crystal  system  functional  remark  result
a-InGaZnO (In:Ga:Zn = 2:3:1)  In atom (neighbours O at 2.07, 2.19, 2.24, 2.29, 2.48 and 2.63 Å; H at 1.91 Å; nearest metal Ga at 3.20 Å; 1.91 Å from the defect) at an O vacancy holding one H (charge +1; as H on metal; the missing O was bonded to 3 In and 1 Ga; nearest metals In at 2.3 Å, In at 2.4 Å, Ga at 2.4 Å, In at 2.5 Å and Ga at 2.8 Å)  LAK ΔSCF on r2SCAN geometries  not checked against measurements; a learned potential made the glass; without the cell's charged background, about 0.2 eV higher per unit of positive charge  XPS chemical shift ΔEb of the In 3d level relative to its mean in the defect-free film 0.10 eV
alpha-germanium  In–Sb complex (In_Ge–Sb_Ge), at the measured lattice, charge 0, atom: In with 3 Ge at 2.54 Å and 1 Sb at 2.74 Å, part of the defect  r2SCAN ΔSCF  such values missed their lab check, which had only other elements; one k-point can split like atoms by about 0.3 eV  In 3d core-level binding energy shift relative to substitutional In on the Ge site in charge state -1 0.44 eV; initial-state contribution to the In 3d core-level shift relative to substitutional In on the Ge site in charge state -1 0.42 eV; final-state screening term in ΔEB(In 3d) relative to In_Ge(q = -1) 0.02 eV
a-HfO2-coated a-In2O3  In atom (bonded to 4 O at 2.06 to 2.17 Å; 2.6 Å from the defect's centre; 3.0 Å into the amorphous In2O3 from the interface) at an O vacancy with 2 N in place of 2 O beside it (charge +2; 0.6 Å into the amorphous In2O3 from the interface) in a stack  r2SCAN ΔSCF on HSE06 geometries  atoms' shifts narrowly missed their lab check; one small model of the interface; includes a wider rearrangement of the stack  In 3d core-level shift relative to the same atom in the defect-free structure 0.74 eV
amorphous oxide of In and Ga in the atomic ratio 1:1  In atom (with a share of the trapped electrons; neighbours O at 2.09, 2.17, 2.18 and 2.25 Å; nearest metal In at 3.02 Å; 2.69 Å from the defect) at interstitial H (charge -1; as a hydroxyl; nearest metals Ga at 2.3 Å, In at 2.6 Å, In at 2.7 Å, Ga at 2.7 Å and Ga at 2.7 Å)  HSE06 ΔSCF on r2SCAN geometries  not checked against measurements; a learned potential made the glass; metals trap two of the electrons, and in HSE06 such forms are almost never as stable as charge +1; includes a lasting rearrangement of the glass; without the cell's charged background, about 0.2 eV higher per unit of positive charge  XPS chemical shift ΔEb of the In 3d level relative to its mean in the defect-free film -0.70 eV